Computed values

With HSE06, we obtain for Na2Li3F5 in I4/mmm (+3% biaxial strain in the (001) plane) a calculated direct gap E_g,dir of 8.846 eV.